Calculated properties

Compound, Symmetry, Method, Formation energy [eV per atom]
triclinic Y2Hf5O13, P1, GGA-PBE, -3.5
cubic HfAuGa, F-43m, r2SCAN meta-GGA, -0.6
rhombohedral ZrTiNi2Sn2, R3m, r2SCAN meta-GGA, -0.7
trigonal LuHfSbO6, P-31c, r2SCANh, -2.9
orthorhombic KCaBi, Pnma, r2SCAN meta-GGA, -0.9
monoclinic InIBr, C2/c, r2SCAN+rVV10, -0.7
tetragonal LaPtP, I4_1md, GGA-PBE, -1.4
hexagonal LiCuBe5, P-6m2, r2SCAN meta-GGA, 0.0
LuTaO4, I41/a, r2SCAN meta-GGA, -3.5
tetragonal CsNaO, P4/nmm, r2SCAN meta-GGA, -1.2
orthorhombic MnTi6TeO16, Fmmm, r2SCAN+U, -2.8
tetragonal SrLa2H8, I4/mmm, HSE06 hybrid DFT, -0.6